When a ferroelectric Pca2_1 Hf₀.₅Zr₀.₅O₂(111) film sandwiched between Ru(0001) electrodes under short-circuit conditions (6 cation planes thick, ordered alloy, hcp Ru strained to fit the film, abrupt single-domain model, polarization counted from cubic fluorite, with 1/2 O removed and 1/2 F added for each outermost cation at its top interface, polarized toward the top interface) is calculated with LDA on r²SCAN+rVV10 geometries (remark: not checked against measurements; includes any change in the interface's reconstruction), the energy change from the stoichiometric interface (relative to O2 and F2 at 0 K, uncorrected) is -0.10 eV per O replaced.
When a ferroelectric Pca2_1 Hf₀.₅Zr₀.₅O₂(001) film sandwiched between Mo(110) electrodes under short-circuit conditions (8 cation planes thick, ordered alloy, bcc Mo strained to fit the film, abrupt single-domain model, polarization counted from cubic fluorite, with 1/2 O removed and 1/2 N added for each outermost cation at its top interface, polarized away from the top interface) is calculated with PBEsol on r²SCAN+rVV10 geometries (remark: not checked against measurements; includes any change in the interface's reconstruction), the energy change from the stoichiometric interface (relative to O2 and N2 at 0 K, uncorrected) is 2.07 eV per O replaced.
We ran r²SCAN+rVV10 on a ferroelectric Pca2_1 Hf₀.₅Zr₀.₅O₂(001) film sandwiched between W(110) electrodes under short-circuit conditions (8 cation planes thick, ordered alloy, bcc W strained to fit the film, abrupt single-domain model, polarization counted from cubic fluorite, with 1/2 O removed and 1/2 N added for each outermost cation at its top interface, polarized away from the top interface) (remark: not checked against measurements; includes any change in the interface's reconstruction) and found that its energy change from the stoichiometric interface (relative to O2 and N2 at 0 K, uncorrected) is 1.98 eV per O replaced.